PBE gives C2 Sc3 Tl2 V3 (space group P-4m2, no. 115) (biaxially strained by -0.5% in the (110) plane) a magnetic moment per atom of 0.29 μ_B/atom.